First-principles data

Within LAK on r²SCAN geometries, an In atom (bonded to 5 O; 2.03 Å from the defect) at an O vacancy (charge +2; the missing O was bonded to 1 In, 1 Ga and 2 Zn; nearest metals Zn at 1.9 Å, Ga at 2.0 Å, In at 2.0 Å, Zn at 2.7 Å and Zn at 3.7 Å) in a-In–Ga–Zn–O with cation ratio In:Ga:Zn = 2:1:1 (remark: such values missed their lab check, which had only other elements; a learned potential made the glass; includes a lasting rearrangement of the glass) is found to have a ¹¹⁵In nuclear quadrupole coupling constant (C_Q) of 221 MHz. The reaction O-H* + HfCp(NMe2)3 → O-Hf(C5H5)(NMe2)2* + HNMe2 (HfCp(NMe2)3 = (cyclopentadienyl)tris(dimethylamido)hafnium) at a full inhibitor layer of trimethoxy(propyl)silane (bound by Si(nPr)(OMe)3 + H* → SiC5H13O2* + CH4O; 2.8 per nm²) on amorphous SiO2 with 4.1 OH/nm² (slab cell with a surface area of 1.45 nm²) was studied in r²SCAN+rVV10 (remark: not checked against measurements; one patch of a glass that a learned potential made; the slab has a lower form), where its reaction energy including product desorption, relative to the separated reactants equals 1.11 eV.